scheelite SrWO4 (I41/a) by DFT-r2SCAN => calculated bandgap energy 4.97 eV
RbRhP (P4/nmm, tetragonal) by r2SCAN+rVV10 => calculated bandgap energy 0.00 eV
NaCaHg (Pnma, orthorhombic) by DFT-PBEsol => calculated bandgap energy 0.00 eV
Sc(CN2)F (Pmmm, orthorhombic) by DFT-HSE06 => calculated bandgap energy 4.07 eV